First-principles data

## reaction Ru(cymene)(tmm)* → Ru(cyclo[C(C(CH3)2)CHCHC(CH3)CHCH])(tmm)* + H* on Ru(0001) precovered with 1.9 tmm per nm², 1.59 nm² cell, cymene: p-cymene, tmm: trimethylenemethane
rev-vdW-DF2 results
remark: this method missed its lab check on clean surfaces' barriers; the barrier may be too high, as the path starts above the reactants' lowest state
forward barrier E_a,fwd, referenced to the adsorbed reactant: 0.99 eV

## C (Fd-3m), Mg on C's site next to Sn on C's site, charge +2, spin 1, about C3v symmetry, nucleus: C with 4 C at 1.52 to 1.55 Å, 2.37 Å from the atom with the most spin, mean of 6 alike
HSE06 results
remark: probably depends on the cell's size
smallest-magnitude principal value of the ¹³C hyperfine tensor: 2.71 MHz
principal ¹³C hyperfine coupling constant of intermediate magnitude: 2.88 MHz
¹³C hyperfine tensor eigenvalue with the largest absolute value: 7.92 MHz
core contribution to A_iso(¹³C): -1.76 MHz

## aqueous conversion of [Ce(H2NSO3)(H2O)8]²⁺ (tricapped trigonal prismatic, doublet, ligand bound by 1 sulfuryl O) to [Ce(H2NSO3)(H2O)7]²⁺ (tricapped trigonal prismatic, doublet, ligand bound by 1 amide N and 1 sulfuryl O), balanced by liquid water; ligand, in any protonation state: sulfamate
ωB97M-V/SMD//B3LYP-D4 with no outer waters results
remark: not checked against measurements
ΔG°(25 °C): 6.3 kJ/mol

## amorphous InGaZnO_x (In/Ga/Zn molar ratio 1/4/1), O vacancy with one H 2.2 Å away (charge 0; as H on metal; the missing O was bonded to 3 Ga; the metals nearest to the vacant site are Ga at 1.6 Å, Ga at 1.7 Å, Ga at 2.4 Å, Ga at 3.7 Å and Ga at 3.7 Å)
HSE06 results
remark: not checked against measurements; a learned potential made the glass
energy relative to the average of the two neighboring charge states (positive if this form is never stable): 1.45 eV

## the gas-phase dissociative ionization e⁻ + Co(C2Me2)(CO)2(NO) → Co(C2Me2)(CO)2 + NO⁺ + 2 e⁻, C2Me2: 2-butyne
PBE0-D3(BJ)//ωB97X-D3(BJ) results
remark: not checked against measurements
0 K thermochemical threshold energy: 10.60 eV

## α-cristobalite SiO2(101) with 4.9 single silanols per nm², band of the Si-O stretch of OH bonded to Si (the higher in wavenumber of 2 such; one mode per cell) at the reacting site before the step Al-O-H* + Hf(NMe2)4 → Al-O-Hf(NMe2)3* + HNMe2 (earlier: AlMe3 monomer binds at O-H and loses Me as CH4, then H2O replaces the grafted group's Me with OH, releasing CH4 (twice)), 1.6 nm² cell
PBEsol results
⟨d⟩ of the stretching bonds: 1.619 Å

## O vacancy with added NH near the interface of amorphous HfO2 on amorphous In2O3, d_int = 1.3 Å (in a-In2O3, from interface #1)
r²SCAN results
remark: one site in one model; a nearby site is lower; a lower state of another sort isn't counted; a lower structure may be missing; the passivant doesn't stay bonded at the defect; the defect moves or rebonds away from this site; includes a wider rearrangement of the stack; an unsure charge correction; its depth differs with its charge; not checked against measurements
ΔE of passivation exchanging atoms with molecular N2 and H2 (negative means exothermic), E_F = midgap of amorphous In2O3: -0.87 eV
NH3 passivation energy with H2 as by-product, negative when exothermic, Fermi level mid-gap in amorphous In2O3: 0.12 eV

## amorphous Ga-Zn-O with Ga:Zn = 1:2, Zn atom (neighbours O at 1.98 and 2.10 Å; H at 1.56 Å; nearest metal Zn at 2.71 Å; 1.56 Å from the defect) at an O vacancy with one H 2.6 Å away (charge -1; as H on metal; the missing O was bonded to 4 Zn; the metals nearest to the vacant site are Zn at 1.5 Å, Zn at 1.6 Å, Zn at 1.8 Å, Zn at 2.1 Å and Zn at 3.5 Å)
HSE06 ΔSCF on r²SCAN geometries results
remark: not checked against measurements; a learned potential made the glass; metals trap two of the electrons, and in HSE06 such forms are almost never as stable as charge +1; without the cell's charged background, about 0.2 eV higher per unit of positive charge
Zn 2p chemical shift in binding energy, referenced to the average of all Zn sites in the defect-free film: 0.01 eV

## P interstitial in a-Ti37Al27C36, inserted into the largest voids, then relaxed, average over sites
r²SCAN results
remark: not checked against measurements; a learned potential made the glass; an estimate, as the glass settled further at some sites
solution energy relative to bulk P: -0.49 eV

## stibnite Sb2S3 (Pnma), interstitial K
r²SCAN+rVV10 results
QTAIM charge of the K atom with the defect in the +1 charge state: 0.75 e

## c-elemental silicon, substitutional Pt dopant paired with a substitutional In dopant, overall spin moment 0 μB when the defect charge is +1, 1 μB when it is 0
DD-r²SCAN results
remark: the carrier changes its orbital on the way; such barriers missed their lab check, and real ones can be far lower
Marcus barrier height for electron trapping at the defect with charge +1: 0.77 eV
non-radiative hole-capture barrier by Marcus theory, starting from charge state 0: 0.13 eV

## Al3Ni2 (P-3m1, trigonal), Sc diffusion via vacancies, on the Al sublattice, in a pair with one Al vacancy
optB86b-vdW on r²SCAN geometries results
remark: the same calculation in r2SCAN missed its lab check; an upper bound
Q at fixed vacancy concentration: 0.52 eV

## solution-phase reaction NH2OH + SiH(SiH3)2(OSiH3) → SiH(ONH2)(SiH3)(OSiH3) + SiH4 (solvent: water), undissociated solutes at 1 mol L⁻¹ in pure water, no explicit solvent molecules
PBE0-D3(BJ)/SMD//B3LYP-D4 results
remark: checked against only a few measurements
ΔG of reaction (25 °C): -77.2 kJ/mol

## β-Si3N4 (0001) covered by 6.0 F and 6.0 NH per square nanometre, Hf atom (bonded to 4 Cl, and to F of the surface) of intact adsorbed HfCl4, adsorbate coverage of 0.67 per nm²
r²SCAN ΔSCF on r²SCAN+rVV10 geometries results
remark: not checked against measurements; less sure for a transition metal in a compound
Hf 4f7/2 XPS peak shift in binding energy, referenced to Hf with 4 bonded Cl neighbours in HfCl4 vapour: -1.11 eV
Hf 4f7/2 XPS shift due to initial-state effects, relative to Hf with 4 bonded Cl neighbors in HfCl4 vapor: -0.25 eV
final-state effect on the Hf 4f7/2 core-electron binding energy shift from Hf bonded to 4 Cl in gaseous HfCl4: -0.86 eV

## wurtzite gallium mononitride (P6_3mc, hexagonal), F substitutional on N paired with a Cd substitutional on Ga, lowest-energy structure taken separately for each charge
DD-r²SCAN results
remark: not checked against measurements
ε(+/-) − E_v: 3.32 eV
d(E_T − E_V)/dp, +1/-1 level: 0 meV/GPa
d[E_C − ε(+1/-1)]/dP: 38 meV/GPa

## monoclinic ZrO2 (P21/c), vanadium (V, which isn't a vacancy) on Zr's site, charge +2, spin 1/2, about C1 symmetry, nucleus: O with 3 Zr at 2.15 to 2.22 Å and 1 O at 2.42 Å, with the most spin
HSE06 results
remark: a lower, rearranged state exists
smallest-magnitude principal value of the ¹⁷O hyperfine tensor: 69.1 MHz
¹⁷O principal hyperfine coupling constant (middle by magnitude): 69.9 MHz
¹⁷O A-tensor eigenvalue of largest magnitude: -289 MHz
core-polarization contribution to the ¹⁷O isotropic hyperfine coupling constant: 103 MHz